- Zr2TiS2Se4 [P3m1, trigonal]: HSE calculated VBM–CBM gap 0.64 eV
- Ca2GdO3 [P-3m1]: HSE (remark: not the ground state) DOS within ~0.2 eV of EF 0.141 states/eV per atom, spin polarisation of the electronic states near the Fermi level -0.13 %, largest on-site spin moment 7.066 μ_B